Calculated properties

* Cu₇In (space group Fm-3m): PET-OMAD-S (machine-learned potential) heat of formation 0.0 eV/atom
* SnSi₃ (space group P-4m2): DFT (PBEsol) heat of formation 0.1 eV/atom
* AgBi₂F₈ (space group C2/m): SevenNet-l3i5 (machine-learned potential) heat of formation -2.1 eV/atom
* Pt₂NiCoAl₆ (space group P3m1): optPBE-vdW heat of formation -0.8 eV/atom
* MgYAu₂ (space group P4/mmm): hybrid DFT (HSE06) heat of formation -0.7 eV/atom
* Al2MoC2 (space group P-6m2): DFT (r2SCAN) heat of formation 0.1 eV/atom
* Sn₄HfZr₃S₁₂ (space group Pm): DFT (PBEsol) heat of formation -1.2 eV/atom
* Ca₄BiTe₂Br (space group Cccm): DFT (PBEsol) heat of formation -1.5 eV/atom